First-principles data

r2SCAN meta-GGA predicts that ordered Cs3Ta0.5Nb0.5Se4 (space group P-43m) (fixed Cs6TaNbPo8 cell) has an optical absorption threshold at 10 per micron of 2.647 eV, a 589 nm reflectivity of 13.96 %, an optical constant n at 589 nm of 2.193, an imaginary refractive index (589 nm) of 0.000, an optical constant n at 193 nm of 1.638 and an imaginary refractive index (193 nm) of 1.433.
HSE06 hybrid DFT predicts that ordered InP0.4As0.6 (space group I-4m2) (under biaxial strain of +1.6% in the (110) plane) has a unit-cell parameter a of 4.255 Å, a unit cell dimension c of 30.56 Å, a crystallographic density D_x of 5.168 g/cm^3, a ⟨d_NN⟩ of 2.614 Å, a shortest bond length from P to its first coordination sphere of 2.585 Å and a largest P–ligand distance in the first coordination shell of 2.585 Å.
r2SCAN meta-GGA predicts that YAgTe2 (yttrium silver telluride) (space group P-3m1) has a bulk elastic modulus of 51 GPa.
DFT (PBEsol) predicts that Be2Mg5S4Se3 (space group R3m) has a hole conductivity effective mass (directional harmonic mean) of 0.639 m₀.
DFT (PBEsol) predicts that the Ag-Cu-Ga compound AgCu3Ga3 (space group I4mm) has a lowest q = 0 optical phonon frequency ν_opt (minus sign if imaginary) of 68.05 cm^-1.
PBEsol+DMFT predicts that CMoNZr (space group P4mm) has a calculated E_g of 0.00 eV.
HSE06 hybrid DFT gives the Mn-Mo compound MnMo5 (space group Cmmm) (remark: not the ground state) a calculated E_g of 0.00 eV.
SevenNet-0 (machine-learned potential) gives the V-Co compound V2Co (space group I4/mcm) a mean atomic volume of 12.7 Å3/atom.
DFT (PBEsol) predicts that YPt2Ge2 (yttrium platinum germanide) (space group P4/nmm) has a mean atomic volume of 18.1 Å3/atom.
PET-MAD-S 1.6+D3(BJ) (machine-learned potential) predicts that Be3MgSeTe3 (space group R3m) has an E_form of -0.69 eV atom⁻¹.
DFT (PBEsol) predicts that the Fe-Ni compound FeNi5 (space group Cmmm) ([001] axis strained uniaxially by +3%) has a net spin moment of 0.96 μB/atom.
DFT (PBEsol) gives Ta4Cr3C7 (tantalum chromium carbide) (space group R3) (uud state) a mean atomic volume of 10.0 Å3/atom.
DFT-LDA gives the Ce-Ni-Mg-Al compound CeNiMg3Al (space group Cmcm) an electronic density of states near the Fermi level (within about 0.4 eV) of 2.066 states/eV per atom, a spin polarization P close to the Fermi level of 32.21 % and a maximum atom-resolved spin moment of 0.526 μB.
HSE06 hybrid DFT gives the Ir-Pt-Cu compound Ir3Pt4Cu (space group P4/mmm) an electronic density of states near the Fermi level (within about 0.2 eV) of 0.843 states/eV per atom, a G_VRH of 114.8 GPa, a Hill-averaged Young's modulus of 303.5 GPa, an elastic constant C11 of 432.1 GPa, an elastic constant C12 of 212.4 GPa and an elastic constant C13 of 225.8 GPa.
AFQMC gives ordered Mg0.5Cd0.5S (space group P-4m2) an atomization energy per atom of 3.403 eV atom⁻¹.
r2SCAN meta-GGA gives IrCo3Ag (space group R3m) a net spin moment of 1.29 μB/atom.
r2SCAN meta-GGA predicts that La2Sn2O7 (space group Fd-3m) (+1.5% uniaxial strain along [110]) has an E_strained − E_unstrained of 2.027 meV/atom and a uniaxial normal stress (compression negative) of 3.271 GPa.
DFT (PBEsol) predicts that ordered Cd0.25Hg0.75S (space group R3m) ([11-20] axis strained uniaxially by -1.2%) has an E_strained − E_unstrained of 0.546 meV/atom and a uniaxial normal stress (compression negative) of -0.545 GPa.
PET-OMAD-S+D3(BJ) (machine-learned potential) gives Cs2HI (space group P4/mbm) (under biaxial strain of +1% in the (001) plane) a lowest q = 0 optical phonon frequency ν_opt (minus sign if imaginary) of -39.28 cm^-1.
PET-OMat-S (machine-learned potential) gives Co8Ge (cobalt germanide) (space group I4/mmm) a lowest q = 0 optical phonon frequency ν_opt (minus sign if imaginary) of 143.2 cm^-1.
DFT (PBEsol) predicts that Hf2NbSb (hafnium niobium antimonide) (space group Ama2) has an electronic density of states near the Fermi level (within about 0.2 eV) of 1.159 states/eV per atom.
DFT (PBEsol) gives ordered Zr0.5Hf0.5Ga2 (space group P6/mmm) an electronic density of states near the Fermi level (within about 0.2 eV) of 0.189 states/eV per atom, a G_VRH of 73.44 GPa, a Hill-averaged Young's modulus of 183.7 GPa, an elastic constant C11 of 237.8 GPa, an elastic constant C12 of 94.09 GPa and an elastic constant C13 of 75.68 GPa.
r2SCAN meta-GGA gives the Pt-In compound Pt7In (space group Fm-3m) (fixed Hg7In cell) an electronic density of states near the Fermi level (within about 0.2 eV) of 2.378 states/eV per atom, an elastic constant C11 of -36.83 GPa, an elastic constant C12 of -28.13 GPa and an elastic constant C44 of -25.64 GPa.
vdW-DF3-opt2 predicts that KHgH3 (potassium mercury hydride) (space group Pm-3m) has a mean atomic volume of 13.5 Å3/atom.